SrVSb2 [I4/mmm, no. 139], same cell size and shape as SrVBi2 by PBE → magnetic moment 0.74 μ_B/atom
VSn3S8, sheet, isotropic in-plane strain of +1.5% by PBEsol (remark: doubtful: the cells may be in different spin or electronic states, so their differences needn't come from the stated change) → magnetic moment 0.08 μ_B/atom
FeCoTe2 [Imm2, no. 44] by PBEsol → magnetic moment 0.38 μ_B/atom
Na2CaCo2F8 [R-3m] by r2SCAN → magnetic moment 0.46 μ_B/atom